crystal; symmetry; case; theory; result
Sr3VO5; P4/nmm; -; r2SCAN+U; "D_calc 5.14 g/cm^3; energy above the lowest-energy combination of other phases 7 meV/atom; N(E_F) 0.09 per eV per atom"
rhombohedral Li3CaCuTe3; R3m; -; r2SCAN+rVV10; "D_calc 4.43 g/cm^3; energy above the lowest-energy combination of other phases 40 meV/atom; cohesive energy per atom 3.46 eV atom⁻¹"
MnCrOF2; P1; -; r2SCAN+U; formation enthalpy -2.46 eV atom⁻¹
triclinic Ca2SiAs4S10; P-1; NM calculation; r2SCAN; volume per atom 25.4 A^3/atom